Simulation summary

Calculations on cubic Ag₃Cu (space group Pm3̄m) with PET-OMat-S (machine-learned potential) (remark: without LO-TO splitting) yield a highest zone-center phonon of 173 cm⁻¹. Calculations on rhombohedral Au₃Pt₅ (space group R3̄m) with TM yield a volume of 15.7 Å³ per atom. With DFT (r2SCAN), we obtain for monoclinic SnCdBe₄S₆ (space group P2/m) a density of states within about 0.4 eV of the Fermi level of 0.031 states/eV per atom. Calculations on Ti4AuIn3 (space group P4/mmm) with DFT (r2SCAN) yield a lattice constant a of 2.979 Å, a lattice constant c of 16.58 Å, a density of 8.274 g/cm³ and a mean distance to the nearest neighbour of 2.923 Å. Calculations on tetragonal ordered Sr₀.₅Ca₀.₅F₂ (space group P4/mmm) (-3% equibiaxial strain in (001), other strain components zero) with DFT (r2SCAN) yield an electron effective mass of 0.62 electron masses. Calculations on tetragonal PZT 75/25 (Pb₄Zr₃TiO₁₂) (space group P4/mmm) (P = 2 GPa) with DFT (r2SCAN) yield a lattice constant a of 4.105 Å, a density of 8.106 g/cm³, a mean distance to the nearest neighbour of 2.188 Å and a mean distance from the Pb site to its 12 nearest neighbours of 2.897 Å. With MACE-MPA-0 (machine-learned potential), we obtain for rhombohedral Al₃HfC₃Si (space group R3m) a lowest optical phonon at the zone centre (negative if imaginary) of -72.68 cm⁻¹. With DFT (r2SCAN), we obtain for orthorhombic Mg₄SSe₂Te (space group C222) a volume of 26.9 Å³ per atom. Calculations on tetragonal Ti₄N₃ (space group I4/mmm) (P = 2.5 GPa) with DFT-PBEsol yield a reflectance at 589 nm of 55.77 %, a refractive index at 589 nm of 2.725, an extinction coefficient at 589 nm of 3.282, a refractive index at 193 nm of 2.018 and an extinction coefficient at 193 nm of 1.807. Calculations on tetragonal Zn₂PdY₃ (space group P4/mmm) (uniaxially strained by +2.4% along [001]) with r²SCAN+rVV10 yield a density of states within about 0.2 eV of the Fermi level of 0.652 states/eV per atom. Calculations on In4AlP4As (space group R3m) with DFT-PBEsol yield a calculated band gap of 0.47 eV. Calculations on Sc3VRu4 (space group R-3m) (+1.5% biaxial strain in the (0001) plane) with WC yield a density of states within about 0.2 eV of the Fermi level of 0.603 states/eV per atom. Calculations on hexagonal Au₂BaSi (space group P6₃/mmc) with DFT (LDA) (remark: doubtful: the average over energy may be far from the value at the Fermi level itself, and can even change the other way) yield a density of states within about 0.2 eV of the Fermi level of 0.438 states/eV per atom. Calculations on monoclinic C₁₆H₁₁BrO (space group P2₁/c) (P = 2 GPa) with PBEsol+D3(BJ) yield a calculated band gap of 1.85 eV. Calculations on rhombohedral GeSn₃S₇Se (space group R3m) (constrained to the HfSn₃S₇Se lattice) with DFT (r2SCAN) yield an electron effective mass of 0.42 electron masses. Calculations on monoclinic NiCu₂O₂ (space group C2/c) (udud magnetic order) with DFT (LDA) yield a largest spin moment on one atom of 1.147 μB and an energy relative to the parallel start of 66.77 meV per Ni atom.